Relaxed structures from a DFT study of Mn substituting for Al at the Σ5 (210)[001] symmetric tilt grain boundary in CsCl-type RuAl

They can include metastable forms and reference structures, such as a clean host or a free molecule. Learned potentials proposed many of the starting structures, and made any amorphous part.

A bicrystal and its third vector (Al101MnRu102, net moment 1.3 μB), relaxed in r2SCAN:
204
Lattice="8.9491 0 0 0 13.3405 -0.0127 0 -0.022 23.1193" pbc="T T T"
Al 1.492 8.791 0.24
Al 4.474 8.791 0.238
Al 7.459 8.791 0.238
Ru 0 10.864 0.197
Ru 2.983 10.864 0.197
Ru 5.966 10.865 0.199
Al 1.492 2.014 0.326
Al 4.474 2.015 0.326
Al 7.459 2.015 0.326
Ru 0.001 4.005 0.523
Ru 2.982 4.005 0.523
Ru 5.966 4.005 0.522
Al 1.492 5.802 1.627
Al 4.474 5.8 1.626
Al 7.459 5.8 1.626
Al 1.492 12.461 1.629
Al 4.472 12.462 1.626
Al 7.461 12.462 1.626
Ru 0.001 7.882 1.983
Ru 2.982 7.882 1.983
Ru 5.966 7.879 1.978
Ru 0.001 1.168 2.054
Ru 2.983 1.168 2.054
Ru 5.966 1.168 2.052
Al 1.492 3.22 2.715
Al 4.475 3.219 2.716
Al 7.457 3.219 2.716
Al 1.492 9.861 2.738
Al 4.475 9.861 2.733
Al 7.457 9.861 2.733
Ru 5.966 11.8 3.45
Ru 0 5.166 3.467
Ru 2.984 5.166 3.467
Ru 5.966 5.165 3.464
Ru 0.001 11.799 3.457
Ru 2.983 11.799 3.458
Al 1.492 0.489 4.1
Al 4.476 0.49 4.099
Al 7.457 0.49 4.099
Al 1.492 7.202 4.056
Al 4.475 7.202 4.054
Al 7.458 7.202 4.054
Ru 0.001 2.486 4.708
Ru 2.983 2.486 4.708
Ru 5.967 2.488 4.709
Ru 2.985 9.171 4.725
Ru 5.966 9.165 4.717
Ru 8.948 9.171 4.725
Al 1.492 4.455 5.452
Al 4.476 4.455 5.45
Al 7.457 4.455 5.45
Al 1.492 11.114 5.511
Al 4.487 11.119 5.498
Al 7.445 11.119 5.498
Ru 2.985 6.506 6.054
Ru 5.966 6.505 6.051
Ru 8.947 6.506 6.054
Ru -0.001 13.128 6.084
Ru 2.985 13.128 6.085
Ru 5.966 13.137 6.083
Al 1.492 1.816 6.703
Al 4.471 1.815 6.701
Al 7.462 1.814 6.702
Al 1.491 8.5 6.697
Al 4.477 8.5 6.694
Al 7.455 8.5 6.694
Ru 2.984 3.792 7.446
Ru 5.966 3.788 7.443
Ru 8.948 3.792 7.447
Ru 5.966 10.402 7.54
Ru 0.001 10.407 7.55
Ru 2.982 10.407 7.551
Al 1.492 5.805 7.961
Al 4.484 5.802 7.965
Al 7.448 5.802 7.965
Al 1.492 12.478 8.049
Al 4.48 12.483 8.044
Al 7.453 12.483 8.044
Ru 0 1.164 8.736
Ru 2.984 1.164 8.737
Ru 5.966 1.173 8.731
Ru 0.003 7.778 8.773
Ru 2.98 7.779 8.773
Ru 5.966 7.782 8.798
Al 1.492 3.085 9.471
Al 4.472 3.09 9.471
Al 7.462 3.09 9.472
Mn 1.491 9.693 9.621
Al 4.459 9.713 9.662
Al 7.474 9.713 9.661
Ru 0.008 5.199 9.958
Ru 2.977 5.199 9.958
Ru 5.967 5.188 9.963
Ru 2.988 11.841 10.052
Ru 5.966 11.838 10.06
Ru 8.945 11.84 10.051
Al 1.492 0.543 10.601
Al 4.483 0.553 10.599
Al 7.45 0.554 10.599
Ru 1.492 7.235 10.76
Ru 4.459 7.183 10.766
Ru 7.472 7.183 10.766
Ru 0 2.463 11.78
Ru 2.983 2.463 11.779
Ru 5.966 2.469 11.781
Al 1.492 4.541 11.803
Al 4.47 4.543 11.8
Al 7.463 4.543 11.8
Al 1.492 11.261 11.865
Al 4.474 11.288 11.884
Al 7.459 11.288 11.884
Ru 0.003 9.273 12.092
Ru 2.981 9.273 12.091
Ru 5.966 9.294 12.104
Al 1.491 0.838 13.193
Al 4.474 0.836 13.193
Al 7.458 0.836 13.193
Al 1.492 7.473 13.201
Al 4.478 7.486 13.189
Al 7.455 7.486 13.19
Ru 0 5.412 13.56
Ru 2.983 5.412 13.56
Ru 5.967 5.415 13.552
Ru 0.005 12.126 13.608
Ru 2.979 12.126 13.607
Ru 5.966 12.127 13.613
Al 1.492 3.428 14.284
Al 4.478 3.429 14.282
Al 7.455 3.429 14.282
Al 1.492 10.076 14.279
Al 4.474 10.08 14.279
Al 7.459 10.08 14.28
Ru -0.001 1.497 15.025
Ru 2.983 1.498 15.025
Ru 5.966 1.497 15.024
Ru 2.986 8.129 15.028
Ru 5.966 8.131 15.029
Ru 8.947 8.129 15.028
Al 1.492 6.095 15.628
Al 4.477 6.094 15.623
Al 7.456 6.094 15.623
Al 1.492 12.802 15.655
Al 4.473 12.8 15.654
Al 7.459 12.8 15.654
Ru 0 4.123 16.282
Ru 2.984 4.123 16.282
Ru 5.967 4.123 16.282
Ru 0.001 10.808 16.269
Ru 2.983 10.808 16.269
Ru 5.966 10.806 16.271
Al 1.492 8.833 17.01
Al 4.475 8.835 17.013
Al 7.458 8.835 17.012
Al 1.492 2.185 17.083
Al 4.475 2.184 17.083
Al 7.458 2.184 17.084
Ru 0 0.161 17.638
Ru 2.983 0.161 17.638
Ru 5.966 0.16 17.638
Ru 2.985 6.785 17.616
Ru 5.967 6.785 17.616
Ru 8.948 6.785 17.616
Al 1.492 4.796 18.265
Al 4.476 4.795 18.266
Al 7.458 4.795 18.266
Al 1.492 11.475 18.262
Al 4.474 11.474 18.262
Al 7.458 11.474 18.262
Ru 0.002 9.493 19.001
Ru 2.982 9.493 19.001
Ru 5.967 9.493 19.003
Ru 0.001 2.892 19.117
Ru 2.983 2.892 19.116
Ru 5.967 2.891 19.115
Al 1.492 7.466 19.528
Al 4.476 7.467 19.531
Al 7.457 7.467 19.531
Al 1.492 0.809 19.599
Al 4.475 0.809 19.599
Al 7.458 0.809 19.6
Ru 0.001 12.125 20.287
Ru 2.983 12.125 20.287
Ru 5.967 12.126 20.286
Ru 0.001 5.504 20.371
Ru 2.983 5.504 20.371
Ru 5.966 5.504 20.373
Al 1.492 10.214 21.025
Al 4.476 10.213 21.024
Al 7.457 10.213 21.024
Al 1.492 3.581 21.251
Al 4.476 3.581 21.251
Al 7.457 3.581 21.251
Ru 0.001 8.116 21.506
Ru 2.982 8.116 21.506
Ru 5.966 8.114 21.509
Ru 0 1.449 21.611
Ru 2.983 1.449 21.611
Ru 5.966 1.45 21.612
Al 1.492 12.743 22.153
Al 4.476 12.743 22.152
Al 7.457 12.743 22.152
Ru 1.492 6.148 22.349
Ru 4.471 6.148 22.349
Ru 7.462 6.148 22.349
